DFT results

We ran optB88-vdW//rev-vdW-DF2 on the (CH3)2NNH2* fragmentation step giving N(CH3)2* + NH2* on an Mo(110) slab (remark: not checked against measurements) and found that its reaction energy with each species adsorbed separately is -2.35 eV.
We ran rev-vdW-DF2//r2SCAN+rVV10 on the reaction MoF6 → MoF4* + F* + F* (in which further bonds part too) on bare tungsten(110) (1.13 nm² supercell) (remark: not checked against measurements; other bonds change too) and found that its energy of the adsorbed products relative to the separated reactants, with surface annealing is -4.99 eV.
When the reaction CCHCHCHCCHO* → CCHCHCHC* + HCO* on Ir(211) is calculated with optB88-vdW//rev-vdW-DF2 (remark: not checked against measurements), the reaction energy with each species adsorbed separately is -0.64 eV.
We ran r2SCAN+rVV10//rev-vdW-DF2 on the bond scission of adsorbed CH3NH2 that gives CH3* and NH2* on the Al-terminated (110) surface of Al3Ti (remark: not checked against measurements) and found that its reaction energy with each species adsorbed separately is -0.56 eV.
When CH4* → CH3* + H* on Al/Ir-terminated IrAl(110) is calculated with optB88-vdW//rev-vdW-DF2 (remark: not checked against measurements), the reaction energy with each species adsorbed separately is 0.00 eV.
When the reaction O-H* + HfCp(NMe2)3 → O-Hf(NMe2)3* + CpH (HfCp(NMe2)3 = (cyclopentadienyl)tris(dimethylamido)hafnium) on β-Si3N4(0001) with 6.0 OH/nm² and 6.0 NH/nm² (1.50 nm² supercell) is calculated with optB88-vdW//r2SCAN+rVV10 (remark: not checked against measurements; the slab has a lower form), the ΔE_rxn (separated reactants → separated products) is -0.97 eV.
When the bond scission of adsorbed Co(CH2CHCH2)(CO)3 that gives Co(CH2CHCH2)(CO)2* and CO* on the Si-terminated (111) surface of CoSi2 is calculated with RPBE//rev-vdW-DF2 (remark: this method puts whole depositions too far uphill; an adsorbed state has a lower form, perhaps behind a barrier), the reaction energy with each species adsorbed separately is -1.01 eV.
When the reaction O-H* + Zr(NMe2)4 → O-Zr(NMe2)3* + HNMe2 (with further changes of bonds; Zr(NMe2)4 = tetrakis(dimethylamido)zirconium) on amorphous SiO2 with 4.1×10¹⁴ OH/cm² (1.45 nm² supercell) is calculated with ωB97M-V//r2SCAN+rVV10 (remark: not checked against measurements; one patch of a glass that a learned potential made; other bonds change too; the slab has a lower form), the reaction energy from the separated reactants to the adsorbed products is -3.36 eV, the ΔE_rxn (separated reactants → separated products) is -2.03 eV and the desorption energy E_des of the gas-phase product is 1.34 eV.
We ran optB88-vdW//rev-vdW-DF2 on the elementary step CH3NC(CH3)O* + * → CH3C(O)NCH2* + H* on Ru(0001) (remark: not checked against measurements) and found that its reaction energy with each species adsorbed separately is -0.24 eV.
When the reaction TaCl2* → TaCl* + Cl* on Si-terminated TaSi2(10-12) is calculated with rev-vdW-DF2 (remark: this method puts whole depositions too far uphill), the reaction energy with each species adsorbed separately is -0.12 eV.
When the surface step CH3CC* + O* → CH2CC* + OH* on the (111) face of copper is calculated with optB88-vdW//rev-vdW-DF2 (remark: not checked against measurements), the reaction energy with each species adsorbed separately is 0.18 eV.
When *WOF3 → *WF3 + *O on t-WSi2(112) (tetragonal phase, Si-terminated) is calculated with r2SCAN+rVV10//rev-vdW-DF2 (remark: this method puts whole depositions too far uphill; the surface itself rearranges), the reaction energy with each species adsorbed separately is 0.53 eV.
We ran RPBE//rev-vdW-DF2 on H atom transfer from adsorbed COH to the Si-terminated Mo5Si3(110) surface, leaving CO* (remark: not checked against measurements) and found that its reaction energy with each species adsorbed separately is -0.84 eV.
We ran optB88-vdW//rev-vdW-DF2 on the decomposition of the OH adsorbate to H and O adatoms on mixed Al/Sc-terminated Al3Sc(111) (remark: not checked against measurements) and found that its reaction energy with each species adsorbed separately is -1.21 eV.
When the reaction Rh(C2H4)(acac)* → Rh(C2H4)* + acac* on Rh(111) (acac: acetylacetonate) is calculated with rev-vdW-DF2 (remark: this method puts whole depositions too far uphill), the reaction energy with each species adsorbed separately is 0.02 eV.
We ran r2SCAN+rVV10 on the reaction [C5H7O2]* + Hf(NMe2)4 → NMe2* + [C5H7O2]Hf(NMe2)3* (Hf(NMe2)4 = tetrakis(dimethylamido)hafnium) at a full inhibitor layer of acetylacetone (enol) (bound by Hacac + OH* → C5H7O2* + H2O; 3.3 per nm²), less one molecule per cell, on amorphous HfO2 with 6.7×10¹⁴ OH/cm² (1.19 nm² supercell) (remark: not checked against measurements; one patch of a glass that a learned potential made; other bonds change too) and found that its reaction energy from the separated reactants to the adsorbed products is -0.16 eV.
We ran rev-vdW-DF2 on the reaction H2* + Cl* → HCl* + H* on Al/Rh-terminated RhAl(110) (remark: not checked against measurements) and found that its reaction energy with each species adsorbed separately is 1.04 eV.
When the reaction Si-H + NH3 → Si-NH2 + H2 of one molecule with one Si-H bond in hydrogenated amorphous silicon carbon nitride (SiCN:H) with 21 at.% H (model composition Si46N32C26H28) (one typical bond, r(Si–H) = 1.47 Å, CN(attacked Si) = 1 H + 2 N + 1 C, CN(leaving H) = 1 Si) is calculated with rev-vdW-DF2 on r2SCAN+rVV10 geometries (remark: the same calculation in r2SCAN+rVV10 missed its lab check on reaction energies; the glass is a bond-switching model; this glass's gap and easiest reactions may be those of defects), the energy change on reaction (starting from the free gas and the empty glass, by-product lost to the gas phase, negative if energetically favoured) is 0.06 eV.
When the reaction MoCl5 → MoCl4* + Cl* at a full inhibitor layer of butanethiol (bound by BuSH + OH* → C4H9S* + H2O; 2.7 per nm²) on amorphous TiO2 with 4.1×10¹⁴ OH/cm² (1.46 nm² supercell) is calculated with r2SCAN+rVV10 (remark: not checked against measurements; one patch of a glass that a learned potential made), the reaction energy from the separated reactants to the adsorbed products is -0.94 eV.
We ran optB88-vdW//rev-vdW-DF2 on the reaction Ti(NH2)F4* → TiF4* + NH2* on N/Ti-terminated TiN(100) (remark: this method puts whole depositions too far uphill) and found that its reaction energy with each species adsorbed separately is 0.46 eV.
When the reaction BH2* + H* → BH* + H2(g) (elimination from an adsorbed fragment; the group's H leaves with the other site's H) at the two atoms of one dimer (Ge-BH2 and Ge-H) on otherwise H-passivated Si(001)-2×1 surface (2.36 nm² surface cell) is calculated with rev-vdW-DF2//r2SCAN+rVV10 (remark: not checked against measurements; other bonds change too; the initial surface has a lower form; the surface rearranged as it relaxed), the ΔE_rxn (separated products) is 1.11 eV and the ΔE(ads. products), pre-desorption reaction energy is 1.08 eV.
We ran RPBE//rev-vdW-DF2 on the reaction Cu(cyclo[CCHCHCHCH])* → Cu* + cyclo[CCHCHCHCH]* on Al-terminated θ-CuAl2(001) (remark: this method puts whole depositions too far uphill; the surface itself rearranges) and found that its reaction energy with each species adsorbed separately is -0.07 eV.
When splitting of chemisorbed H2O into adsorbed OH and a hydrogen adatom on Si-terminated C54-type TiSi2(111) is calculated with r2SCAN+rVV10//rev-vdW-DF2 (remark: not checked against measurements), the reaction energy with each species adsorbed separately is -0.81 eV.
We ran r2SCAN on r2SCAN+rVV10 geometries on the reaction Si-CH3 + H2S → Si-SH + CH4 of one molecule with one Si-CH3 bond in hydrogenated amorphous silicon carbon nitride (SiCN:H) with 39 at.% H (model composition Si36N22C28H54) (site-averaged over 3 representative bonds) (remark: the same calculation in r2SCAN+rVV10 missed its lab check on reaction energies; the glass is a bond-switching model) and found that its energy change on reaction (starting from the free gas and the empty glass, by-product lost to the gas phase, negative if energetically favoured) is -0.80 eV.
We ran optB88-vdW//rev-vdW-DF2 on the splitting of surface-bound C2H2 into 2 surface-bound CH fragments on silicon-terminated NiSi2(111) (remark: not checked against measurements) and found that its reaction energy with each species adsorbed separately is 1.03 eV.
When the reaction Ru(Me-amd)* → Ru* + Me-amd* on Ru/Si-terminated CsCl-type RuSi(110) (Me-amd: N,N'-dimethylacetamidinate) is calculated with r2SCAN+rVV10//rev-vdW-DF2 (remark: this method puts whole depositions too far uphill), the reaction energy with each species adsorbed separately is 0.12 eV.
We ran HSE06-D3(BJ)//r2SCAN+rVV10 on the reaction Si-H* + Mo(cht)(CO)3 → Si-Mo(CO)3(cht·H)* (Mo(cht)(CO)3 = tricarbonyl(cycloheptatriene)molybdenum) on H-capped silicon (100)-(2×1) surface, one H on each atom of the dimers (1.18 nm² supercell) (remark: not checked against measurements) and found that its reaction energy from the separated reactants to the adsorbed products is -0.60 eV.
We ran optB88-vdW//r2SCAN+rVV10 on the reaction Hf(NMe2)4 → Hf(NMe2)3* + NMe2* (Hf(NMe2)4 = tetrakis(dimethylamido)hafnium) at a full inhibitor layer of acetylacetone (enol) (bound by Hacac → C5H7O2* + ½ H2; 2.4 per nm²) on bare Pt(111) (1.67 nm² cell) (remark: not checked against measurements; other bonds change too; the inhibitors move aside, over an unknown barrier) and found that its reaction energy from the separated reactants to the adsorbed products is -0.38 eV.
When the reaction CH3CHCH* → CH3CCH* + H* on Si-terminated MnP-type RhSi(011) (axes b < a < c) is calculated with RPBE//rev-vdW-DF2 (remark: not checked against measurements), the reaction energy with each species adsorbed separately is 0.44 eV.
When the reaction PH3(a) → PH2(a) + H(a) on PtSi(011), Si termination, b < a < c axis convention is calculated with rev-vdW-DF2 (remark: not checked against measurements), the reaction energy with each species adsorbed separately is -0.89 eV.
We ran rev-vdW-DF2//r2SCAN+rVV10 on the reaction O-H* + ZrCp(NMe2)3 → O-Zr(C5H5)(NMe2)2* + HNMe2 (first ligand exchange) on hydroxylated monoclinic ZrO2(-111) surface with a bridging OH density of 4.5 nm⁻² (1.33 nm² surface cell) (remark: not checked against measurements) and found that its ΔE_rxn from the separated reactants to the separated products is -1.88 eV, its ΔE_rxn from the separated reactants to the separated products, at the most favourable site found is -2.42 eV, its reaction energy to the adsorbed product state, referenced to the separated reactants, before desorption is -2.08 eV and its desorption energy E_des (gaseous product) is 0.19 eV.
We ran HSE06-D3(BJ)//r2SCAN+rVV10 on the reaction MoCl5 → MoCl4* + Cl* at a full inhibitor layer of 3-hexyne (bound by hexyne + H* → C6H11*; 2.7 per nm²) on a-MoO3 surface (4.1 OH nm⁻²) representing the native oxide of molybdenum (1.46 nm² supercell) (remark: not checked against measurements; a product has no bond to the surface, and might desorb; a surface atom is drawn up, over an unknown barrier; its electronic state is in doubt; may be too low, as electrons probably enter the slab's coarsely sampled conduction band; one patch of a glass that a learned potential made) and found that its reaction energy from the separated reactants to the adsorbed products is -1.47 eV.